Computed values

## RuO2F (Pnna)
r2SCAN results
cell volume per atom: 13 Å³ per atom

## ScHf2Ni4Ge2Si2 (Immm, #71)
r2SCAN results
average Bader volume of Sc: 11.0 Å3
average Bader volume of Hf: 13.0 Å3
average Bader volume of Ni: 13.1 Å3
average Bader volume of Ge: 20.0 Å3
average Bader volume of Si: 14.1 Å3

## Sr2HfO4 (P42/ncm)
r²SCAN shifted to the HSE06 gap results
n(E ⊥ c) at 589 nm: 1.91
refractive index n in the crystallographic c direction at λ = 589 nm: 1.94

## Na5GdMo4O16 (I4_1/a, #88)
r2SCAN results
effective mass of electrons: 5.30 m_e

## YMg3Cu (I4mm, #107)
r2SCAN results
mean Bader charge on yttrium atoms: 1.51 e
mean Bader charge on magnesium atoms: 0.55 e
mean Bader charge on copper atoms: -3.16 e

## Sr4Zn6F19 (I23)
r2SCAN results
interband ε_2 at 3 eV: 0.12
interband ε_2 at 5 eV: 0.03

## RbBe2UCl8 (R-3)
HSE06 results
calculated VBM–CBM gap: 3.5 eV

## KBiSnCl6 (P4_2nm, #102)
r²SCAN+rVV10 results
average Bader volume of K: 20.8 Å3
average Bader volume of Bi: 20.6 Å3
average Bader volume of Sn: 22.6 Å3
average Bader volume of Cl: 35.8 Å3

## Tm3Pd4Ge4 (Immm)
r2SCAN results
remark: metallic, and in good metals electrons carry most of the heat
Pugh's ratio B/G: 1.96
longitudinal acoustic velocity: 4.59 km/s
S-wave velocity V_S: 2.53 km/s
mean acoustic wave velocity: 2.82 km/s
Debye temperature T_D: 320 K
lower limit of lattice thermal conductivity: 0.78 W m-1 K-1

## Nb2RhGa (Pmmm, #47)
r2SCAN results
free-carrier plasma energy without interband screening: 5.75 eV
minimum unscreened plasma energy over polarizations: 5.18 eV
lowest plasmon energy ħω_pl: 18.01 eV
solar energy absorption of an opaque layer: 38 %
fraction of daylight transmitted by a 10-nm-thick film: 18 %
spectral width of the hyperbolic regime: 0.00 eV

## Ti2Nb8Rh (C2/m, #12)
r2SCAN results
electric field gradient V_zz at Ti: -1.44 ×10²¹ V/m²
asymmetry parameter of the electric field gradient at Ti: 0.78
unsigned quadrupole coupling constant (QCC) of Ti: 8.61 MHz
highest NQR transition frequency for Ti: 1.72 MHz
electric field gradient V_zz at Rh: -1.44 ×10²¹ V/m²
asymmetry parameter of the electric field gradient at Rh: 0.75

## TiNb3 (Fm-3m)
r2SCAN results
mean Bader charge on titanium atoms: 0.89 e
mean Bader charge on niobium atoms: -0.30 e

## Ti8VBi2 (C2/m, #12)
r2SCAN results
per-atom electron population of the occupied Bi(6p) states: 3.8
mean energy of the filled bismuth 6p states measured from the Fermi level: -3.89 eV

## CrGe2F6 (C2/c, #15)
r²SCAN+U+rVV10 results
electric field gradient V_zz at Cr: 6.49 ×10²¹ V/m²
asymmetry parameter of the electric field gradient at Cr: 0.20
unsigned quadrupole coupling constant (QCC) of Cr: 23.5 MHz
highest NQR transition frequency for Cr: 11.8 MHz
electric field gradient V_zz at Ge: -19.7 ×10²¹ V/m²
asymmetry parameter of the electric field gradient at Ge: 0.36

## Y2Ni3CuP4 (P-4m2, #115)
r2SCAN results
modulus of rigidity: 63.1 GPa
modulus of elasticity in tension: 165 GPa
Poisson's ratio ν: 0.31
mass density: 6.22 g/cm^3
K: 144 GPa
universal anisotropy factor A_U: 0.23

## La2TiIr3Ge4 (P-4m2, #115)
r2SCAN results
interband ε_2 at 0.5 eV: 54
interband ε_2 at 0.75 eV: 35
interband ε_2 at 1 eV: 25
interband ε_2 at 1.25 eV: 21
interband ε_2 at 1.5 eV: 25
interband ε_2 at 2 eV: 15

## HgIn4Te3 (Pmn21)
r²SCAN+rVV10 results
Fermi-level DOS projected onto Hg 5d orbitals (per eV per Hg atom): 0.001
Fermi-level DOS projected onto In 5s orbitals (per eV per In atom): 0.003
Fermi-level DOS projected onto In 5p orbitals (per eV per In atom): 0.003
Fermi-level DOS projected onto Te 5s orbitals (per eV per Te atom): 0.00
Fermi-level DOS projected onto Te 5p orbitals (per eV per Te atom): 0.006

## SrCmAtO6 (P-31c, #163)
r2SCAN results
conduction-band density-of-states effective mass: 0.79 m_e
conduction band effective density of states N_c at 300 K: 1.8e+19 cm⁻³
energy separation to the next conduction band of the same spin: 0.24 eV
hole effective mass: 12 m_e
density-of-states mass m_d* for holes: 14 m_e
N_v at 300 K: 1.4e+21 cm⁻³

## Mg2SiO4 (P-3m1)
r2SCAN results
conduction-band density-of-states effective mass: 0.42 m_e
conduction band effective density of states N_c at 300 K: 6.9e+18 cm⁻³
gap to the next-higher conduction band: 3.38 eV
hole effective mass: 4.4 m_e
density-of-states mass m_d* for holes: 4.1 m_e
N_v at 300 K: 2.1e+20 cm⁻³

## BiCu3O4 (Pm-3n, #223)
r²SCAN+U results
ratio of absorption cross-section to particle volume for a small sphere suspended in water at wavelengths of 400 to 700 nm: 3.6 μm²/μm³
ratio of absorption cross-section to particle volume for a small sphere suspended in water at wavelengths of 700 to 1350 nm: 7.5 μm²/μm³

## CaPt3O4 (Pm-3n)
r2SCAN results
elastic stiffness C11: 291 GPa
elastic stiffness C12: 166 GPa
elastic stiffness C44: 56.9 GPa

## Nb2Ru3Al (Cmmm, #65)
r2SCAN results
free-carrier plasma energy without interband screening: 3.78 eV
minimum unscreened plasma energy over polarizations: 2.12 eV
lowest plasmon energy ħω_pl: 16.00 eV
solar energy absorption of an opaque layer: 44 %
fraction of daylight transmitted by a 10-nm-thick film: 13 %
spectral width of the hyperbolic regime: 0.00 eV

## potassium dichromate (P-1, #2)
r2SCAN results
formation energy: -2.0 eV atom⁻¹
lab value: formation enthalpy -488.5 kcal/mol (291 K)

## Li2CdSiO4 (Pmn2_1, #31)
r²SCAN shifted to the HSE06 gap results
long-wavelength refractive index: 1.71
optical dielectric constant: 2.92
n(589 nm): 1.73
optical birefringence (λ → ∞): 0.026
Δn(589 nm): 0.028
Abbe's number: 47